Simulation summary

C₁₀H₈AgCuN₅O₈ [P1̄]; r²SCAN+rVV10; volume magnetization μ_0M 0.035 T
Ni₇Pd₂As₂ [P1̄]; DFT (r2SCAN); n(As 4p) per atom summed over filled states 3.7; occupied As 4p band center relative to the Fermi level -5.58 eV
La₄Sn₂Sb [I4̄2d]; DFT (r2SCAN); La 5d partial density of states at the Fermi level per eV per La atom 1.22; La 4f partial density of states at the Fermi level per eV per La atom 0.088; Sn 5s partial density of states at the Fermi level per eV per Sn atom 0.009; Sn 5p partial density of states at the Fermi level per eV per Sn atom 0.13; Sb 5s partial density of states at the Fermi level per eV per Sb atom 0.009; Sb 5p partial density of states at the Fermi level per eV per Sb atom 0.081
Eu2(SO4)3 [R-3c]; DFT (r2SCAN); hole effective density of states (Nv) at room temperature 5.4e+20 per cm³; energy offset ΔE to the next same-spin valence band 0.00 eV; depth of the opposite-spin valence-band top below the VBM 0.20 eV
HgTe [Pnma]; r²SCAN+rVV10; elastic constant C11 23.6 GPa; elastic constant C12 13.8 GPa; elastic constant C13 16.0 GPa; elastic constant C22 66.4 GPa; elastic constant C23 24.5 GPa; elastic constant C33 25.6 GPa
NH₄AlBP₂O₈(OH) [P2₁/c]; DFT (r2SCAN); average N Bader charge -1.16 e; average H Bader charge 0.53 e; average Al Bader charge 2.62 e; average B Bader charge 2.46 e; average P Bader charge 3.91 e; average O Bader charge -1.60 e
KTl3Br6 [P21/c]; r²SCAN+rVV10; closest Tl–Br contact distance 2.75 Å; closest K–Br contact distance 3.18 Å
MoCo3Al2 [P4/mmm]; DFT (r2SCAN); interband part of Im ε(ω) at a photon energy of 3 eV 18; interband part of Im ε(ω) at a photon energy of 5 eV 11
Ti6CrRu5 [Immm]; DFT (r2SCAN); n(Ti 3d) per atom summed over filled states 2.8; occupied Ti 3d band center relative to the Fermi level -2.40 eV; n(Cr 3d) per atom summed over filled states 5.1; occupied Cr 3d band center relative to the Fermi level -1.86 eV; n(Ru 4d) per atom summed over filled states 7.4; occupied Ru 4d band center relative to the Fermi level -2.88 eV
Tl2PtI5 [Fmmm]; r²SCAN+rVV10; electric field gradient V_zz at Tl -14.6 ×10²¹ V/m²; Tl-site field-gradient asymmetry parameter 0.44
CsRb2Np3S8 [R3m]; r²SCAN+rVV10; n(Cs 5p) per atom summed over filled states 6.0; occupied Cs 5p band center relative to the valence band maximum -8.12 eV; n(Rb 4p) per atom summed over filled states 6.0; occupied Rb 4p band center relative to the valence band maximum -10.62 eV; n(Np 6d) per atom summed over filled states 2.3; n(Np 5f) per atom summed over filled states 3.9
Np₂O₂S [P3̄m1]; DFT (r2SCAN); n(Np 6d) per atom summed over filled states 1.4; occupied Np 6d band center relative to the valence band maximum -4.82 eV; n(Np 5f) per atom summed over filled states 4.1; occupied Np 5f band center relative to the valence band maximum -0.47 eV; n(O 2p) per atom summed over filled states 4.7; occupied O 2p band center relative to the valence band maximum -4.98 eV
In2TeSe [P4mm]; r²SCAN+rVV10; theoretical energy gap including spin-orbit interaction 0.00 eV
ScZrZn17 [R3m]; DFT (r2SCAN); cell volume per atom 15 Å3/atom
Sr₅GeSi₂ [I4/mcm]; DFT (r2SCAN); bulk modulus B_0 33 GPa
Li3PuTi2Se6 [C2/m]; DFT (r2SCAN); occupied Se 4p band center relative to the Fermi level -3.32 eV
Cr₅P₃ [I4/mcm]; DFT (r2SCAN); Cr 3d partial density of states at the Fermi level per eV per Cr atom 0.96; P 3p partial density of states at the Fermi level per eV per P atom 0.15
scheelite-type NaErW₂O₈ [I4̄]; DFT (r2SCAN); m_e* 2.50 m_0
HfIrPdAl [F4̄3m]; hybrid DFT (HSE06); theoretical band gap 0.0 eV
HfTiNbPt [P4mm]; DFT (r2SCAN); abs. cross section per particle volume (small sphere in water, 400–700 nm) 16 μm²/μm³; abs. cross section per particle volume (small sphere in water, 700–1350 nm) 3.9 μm²/μm³
Ti₃Nb₂In₂ [C2/m]; DFT (r2SCAN); average Ti Bader charge 0.86 e; average Nb Bader charge -0.28 e; average In Bader charge -1.01 e
RhAuZn2 [P4/mmm]; DFT (r2SCAN); reflectance (λ = 450 nm) 50 %; reflectance (λ = 550 nm) 48 %; reflectance (λ = 633 nm) 50 %; reflectance (λ = 650 nm) 51 %
MgRh₆P₄ [P6̄m2]; DFT (r2SCAN); unscreened free-electron (Drude) plasma energy 2.69 eV; solar-weighted absorptance of an optically thick sample 49 %; visible light transmittance of a 10 nm film 26 %; absorptive part ε_2 of the interband dielectric function averaged from 800 to 2500 nm 28
NbZnAl [Imma]; DFT (r2SCAN); cell volume per atom 15 Å3/atom